Calculated properties

Compound, System, Method, Remark, Log10 of the prefactor of the reaction from the adsorbed state in s⁻¹ (250 °C), Log10 of the rate constant of the reaction from the adsorbed state in s⁻¹ (250 °C)
Ru(0001) (clean surface), "reaction [CH3S]* + Hf(NMe2)4 → NMe2* + [CH3S]Hf(NMe2)3 (Hf(NMe2)4 = tetrakis(dimethylamido)hafnium) at a full inhibitor layer of methanethiol (bound by MeSH → CH3S* + ½ H2; 6.3 per nm²), 1.57 nm² supercell, gas pressure 10 Pa", transition-state theory on r2SCAN+rVV10, not checked against measurements; with estimated vibrations, 8.6, -10.7
amorphous SiO2 with 4.1 OH per nm², "reaction O-[C4H12NSi]* + HfCp(NMe2)3 → O-Hf(C5H5)(NMe2)2* + [C4H12NSi]NMe2 (HfCp(NMe2)3 = (cyclopentadienyl)tris(dimethylamido)hafnium) at a full inhibitor layer of bis(dimethylamino)dimethylsilane (bound by SiMe2(NMe2)2 + H* → SiC4H12N* + C2H7N; 2.1 per nm²), 1.45 nm² cell, gas at 10 Pa", transition-state theory on r2SCAN+rVV10, not checked against measurements; an unconfirmed saddle; one patch of a glass that a learned potential made; the slab has a lower form; with estimated vibrations, 9.8, -14.3